DFT results

According to harmonic transition-state theory on rev-vdW-DF2, the reaction CH3OH* → CH3O* + H* on Ru(10-15) precovered with 1.2 chd per nm² (1.69 nm² cell, chd: 1,3-cyclohexadiene) (remark: this method missed its lab check on clean surfaces' barriers; any barrier to entering the layer is left out) has a log10 of the reactive sticking coefficient at 300 °C, neglecting site blocking by the layer of -0.2.
At the harmonic transition-state theory on rev-vdW-DF2 level, the reaction Al(CH3CH(CH2)CH3)3* → Al(CH3CH(CH2)CH3)2* + CH3CH(CH2)CH3* on Al-terminated θ-CuAl2(001) precovered with 1.6 acac per nm² (1.83 nm² cell, acac: acetylacetonate) (remark: this method missed its lab check on clean surfaces' barriers; any barrier to entering the layer is left out; only an estimate, as no saddle converged; may be too fast, as any rise to the separated fragments isn't counted) shows a log10 of the reactive sticking coefficient at 300 °C, neglecting site blocking by the layer of -3.0.
According to harmonic transition-state theory on RPBE//rev-vdW-DF2, the decomposition of MoO$_2$Cl$_2$* to MoOCl$_2$* + O* over silicon-terminated Mo$_3$Si(110) with preadsorbed molybdenum (17.7 atoms/nm²) (1.35 nm² cell) (remark: the barrier may be far too high, as the path may not begin at the reactant's lowest pose; may be too fast, as any rise to the separated fragments isn't counted) has a log₁₀ of the surface reaction probability per collision from the gas phase at 300 °C of 0.0.
According to harmonic transition-state theory on optB88-vdW//rev-vdW-DF2, the reaction Si3H8* → SiH3SiH2* + SiH3* on Ru/Si-terminated CsCl-type RuSi(110) precovered with 7.2 Cl per nm² (0.97 nm² cell) (remark: the same calculation in rev-vdW-DF2 missed its lab check on clean surfaces' barriers; the surface itself rearranges; the layer rearranges into a higher form than its reference, and a lower one may exist; any barrier to entering the layer is left out; only an estimate, as no saddle converged) has a log10 of the reactive sticking coefficient at 300 °C, neglecting site blocking by the layer of 0.0.
At the harmonic transition-state theory on r2SCAN+rVV10//rev-vdW-DF2 level, Ru(CO)$_5$* → Ru(CO)$_4$* + CO* on Al-terminated RuAl(100) with 14.9 preadsorbed Al atoms/nm² (1.61 nm² cell) (remark: the same calculation in rev-vdW-DF2 missed its lab check on clean surfaces' barriers; the surface itself rearranges; the layer is metastable; may be too fast, as any rise to the separated fragments isn't counted; further bonds break past the saddle) shows a log₁₀ of the surface reaction probability per collision from the gas phase at 300 °C of 0.0.
At the harmonic transition-state theory on optB88-vdW//rev-vdW-DF2 level, the reaction Ir(EtCp)(chd)* → Ir(EtCp)* + chd* on Ir(111) precovered with 7.4 O per nm² (1.61 nm² cell, chd: 1,3-cyclohexadiene) (remark: the same calculation in rev-vdW-DF2 missed its lab check on clean surfaces' barriers; any barrier to entering the layer is left out; DFT didn't follow the whole path; may be too fast, as any rise to the separated fragments isn't counted) shows a log10 of the reactive sticking coefficient at 300 °C, neglecting site blocking by the layer of -3.3.
At the harmonic transition-state theory on optB88-vdW//rev-vdW-DF2 level, the reaction SiHCl3* → SiCl3* + H* on Si-terminated IrSi(011) (axes b < a < c) precovered with 19.1 Ir per nm² (1.57 nm² cell) (remark: the same calculation in rev-vdW-DF2 missed its lab check on clean surfaces' barriers; may be too fast, as any rise to the separated fragments isn't counted; further bonds break past the saddle) shows a log₁₀ of the surface reaction probability per collision from the gas phase at 300 °C of -0.4.
According to harmonic transition-state theory on rev-vdW-DF2, the reaction SiH2Cl2* → SiH2Cl* + Cl* on Si-terminated TaSi2(10-12) precovered with 7.9 CH3O per nm² (1.53 nm² cell) (remark: this method missed its lab check on clean surfaces' barriers; the layer has a lower arrangement that the search missed; the saddle has no imaginary mode on a rigid slab; the surface itself rearranges; counts from the reactant's rearranged layer; the top may be too high, as its layer is in a higher form than the reactant's; the search may have missed a lower arrangement of the layer; may include a further rebuilding of the surface; a lower path, on which other bonds change too, may exist; the barrier may be too low, as DFT didn't follow the whole path) has a log10 of the reactive sticking coefficient at 300 °C, neglecting site blocking by the layer of -11.0.
According to harmonic transition-state theory on rev-vdW-DF2, the loss of one H atom from adsorbed CH$_3$OH to the Mo(321) surface, leaving CH$_3$O* and H*, at a C$_6$H$_6$ precoverage of 1.2 per nm² (1.67 nm² cell) (remark: this method missed its lab check on clean surfaces' barriers; any barrier to entering the layer is left out) has a log10 of the reactive sticking coefficient at 300 °C, neglecting site blocking by the layer of 0.0.
According to harmonic transition-state theory on r2SCAN+rVV10//rev-vdW-DF2, the reaction Ni(dmap)2* → Ni(CH3N(CH3)CH2C(CH3)O)(dmap)* + H* on Ni/Si-terminated NiSi(111) precovered with 2.6 N(CH3)2 per nm² (1.54 nm² cell, dmap: 1-dimethylamino-2-propoxide) (remark: the same calculation in rev-vdW-DF2 missed its lab check on clean surfaces' barriers; the layer rearranges into a higher form than its reference, and a lower one may exist; a lower path, on which other bonds change too, may exist; any barrier to entering the layer is left out; may be too fast, as any rise to the separated fragments isn't counted) has a log10 of the reactive sticking coefficient at 300 °C, neglecting site blocking by the layer of 0.0.
According to harmonic transition-state theory on r2SCAN+rVV10//rev-vdW-DF2, the reaction NbCl$_5$* → NbCl$_4$* + Cl* on Si-terminated NbSi$_2$(10$\bar{1}$2) precovered with 7.8 Cl per nm² (1.53 nm² cell) (remark: the same calculation in rev-vdW-DF2 missed its lab check on clean surfaces' barriers; the layer has a lower arrangement that the search missed; the saddle has no imaginary mode on a rigid slab; the surface itself rearranges; the layer rearranges into a higher form than its reference, and a lower one may exist; may be too fast, as any rise to the separated fragments isn't counted) has a log10 of the reactive sticking coefficient at 300 °C, neglecting site blocking by the layer of -25.0.
According to harmonic transition-state theory on rev-vdW-DF2, the reaction CH3CH(CH3)OH* → CH3CH(CH3)O* + H* on Rh(111) precovered with 1.9 (EtCp) per nm² (1.57 nm² cell) (remark: this method missed its lab check on clean surfaces' barriers; any barrier to entering the layer is left out; may be too fast, as any rise to the separated fragments isn't counted) has a log10 of the reactive sticking coefficient at 300 °C, neglecting site blocking by the layer of -2.2.
At the harmonic transition-state theory on RPBE//rev-vdW-DF2 level, SiH$_2$Cl$_2$* → SiHCl$_2$* + H* on O-precovered, Si-terminated tetragonal WSi$_2$(112) (12.9 O/nm²) (1.24 nm² cell) (remark: the barrier may be too high, as the path starts above the reactants' lowest state; the surface itself rearranges; the layer rearranges into a higher form than its reference, and a lower one may exist; may include a further rebuilding of the surface) shows a log10 of the reactive sticking coefficient at 300 °C, neglecting site blocking by the layer of -25.5.
At the harmonic transition-state theory on RPBE//rev-vdW-DF2 level, the reaction Co(iPr-amd)2* → Co(CH3CH(CH3)NC(CH3)NC(CH3)CH3)(iPr-amd)* + H* on Co/Si-terminated CoSi(100) precovered with 5.1 Cl per nm² (1.56 nm² cell, iPr-amd: N,N'-diisopropylacetamidinate) (remark: any barrier to entering the layer is left out; may be too fast, as any rise to the separated fragments isn't counted; may be bound too weakly, as this method favours another spin) shows a log10 of the reactive sticking coefficient at 300 °C, neglecting site blocking by the layer of -28.2.
According to harmonic transition-state theory on rev-vdW-DF2, the reaction SiH3N(CH3)2* → N(CH3)2* + SiH3* on Ni-terminated δ-Ni2Si(100) (axes b < a < c) precovered with 2.9 PF3 per nm² (1.05 nm² cell) (remark: this method missed its lab check on clean surfaces' barriers; may be too fast, as any rise to the separated fragments isn't counted) has a log10 of the reactive sticking coefficient at 300 °C, neglecting site blocking by the layer of 0.0.
According to harmonic transition-state theory on RPBE//rev-vdW-DF2, the reaction Co(CO)3(NO)* → Co(CO)3* + NO* on Si-terminated CoSi2(111) precovered with 5.4 CH3 per nm² (1.12 nm² cell) (remark: the surface itself rearranges; any barrier to entering the layer is left out; may be too fast, as any rise to the separated fragments isn't counted) has a log10 of the reactive sticking coefficient at 300 °C, neglecting site blocking by the layer of -15.9.